First-principles data

| Crystal | Space group | expt. | Functional | Calculated density [g/cm3] | Energy above the convex hull of competing phases [meV per atom] |
|---|---|---|---|---|---|
| trigonal In2O | P-3m1, no. 164 | In2O (phase not stated): density 6.99 g/cm³ | HSE06+D3 | 7.46 | 351 |